First-principles data

| crystal | symmetry | case | functional | remark | formation enthalpy [eV atom⁻¹] |
|---|---|---|---|---|---|
| GaSnTe | R-3m | sheet, 1 layer | r²SCAN+rVV10 | doubtful: it includes the strain energy of another functional's geometry | -0.2 |
| AsLaRu2Si | I4mm | - | r²SCAN+SOC | doubtful: it includes the strain energy of another functional's geometry | -0.9 |
| InNSc2 | Cmcm | - | HSE06 | doubtful: it includes the strain energy of another functional's geometry | -1.2 |
| CSi2 | I4_1/amd | - | HSE06 | doubtful: it includes the strain energy of another functional's geometry | 0.2 |
| CaLaZn | I4mm | - | r2SCAN | - | -0.2 |
| Pd8AgGa2 | C2/m | - | r²SCAN-L | doubtful: it includes the strain energy of another functional's geometry | -0.3 |
| B2Mo2Ta | P4/mbm | - | LDA | doubtful: it includes the strain energy of another functional's geometry | -0.5 |
| Hf2Pd9Pt3Sc2 | I4/mmm | - | PBEsol | - | -1.0 |
| Ge8IrPd4Pt | P-1 | - | rMS-RPBEl | doubtful: it includes the strain energy of another functional's geometry | -0.4 |
| GaInTe5 | Cmc2_1 | - | r2SCAN | doubtful: it includes the strain energy of another functional's geometry | -0.3 |
| FrH2Na | P4/nmm | - | HSE06 | - | -0.2 |
| CdMgSSe3Zn2 | Cm | - | LDA | doubtful: it includes the strain energy of another functional's geometry | -0.8 |